Computed values

When the reaction [C4H10O3P]* + Mo(CO)6 → [C4H10O3P]Mo(CO)5* + CO at a full inhibitor layer of butylphosphonic acid (bound by BuPO3H2 + OH* → PC4H10O3* + H2O; 3.4 per nm²) on OH-terminated amorphous SiO2 (4.1 OH nm⁻²) (lateral cell area 1.45 nm², under 10 Pa of gas) is calculated with transition-state theory on optB88-vdW//r2SCAN+rVV10 (remark: not checked against measurements; an unconfirmed saddle; one patch of a glass that a learned potential made; the slab has a lower form; with estimated vibrations), the Arrhenius activation energy of the reaction from the adsorbed state (250 °C) is 1.31 eV, the log10 of the rate constant of the reaction from the adsorbed state in s⁻¹ (250 °C) is 0.3, the log10 of the reverse rate constant in s⁻¹ (250 °C) is 11.7 and the log10 of the reaction probability per collision (250 °C) is -8.4.